Computed values

1. ordered Mg₀.₄Cd₀.₆Te₀.₂S₀.₈ (No. 119): GW (G0W0 from r2SCAN) calculated band gap 2.23 eV